NaLa2TaS4O2 [P1] by PBEsol → cell volume per atom 20.9 Å3/atom
TiTaNbC3 [P-3m1, #164] by PET-OMat-S (machine-learned potential) (remark: without LO-TO splitting) → top zone-centre optical mode 681 cm⁻¹
LuSeO3F [P2_1/m, #11] by LC-ωPBE → Γ-point frequency of the computational cell's topmost phonon branch 939.6 cm⁻¹
HfIr2Ga [Fmmm, #69] by HSE06 → calculated band gap 0.00 eV